- gas-phase dissociation TaCl4(StBu) → TaCl3(StBu) + Cl: r²SCAN-D4//ωB97X-D3(BJ) (remark: not checked against measurements) energy required to break the bond at T = 0 K 3.60 eV
- H-terminated Si(001)-(2×1) stepped surface whose SB step edges are rebonded, reaction Cl(g) + H* → HCl(g) (abstraction by a radical) at a surface Si atom that is rebonded to a step, 4.73 nm² cell: r²SCAN+rVV10 (remark: the path is probably at a poor site) zero-point correction to ΔE_rxn, from the separated reactants to the separated products -0.03 eV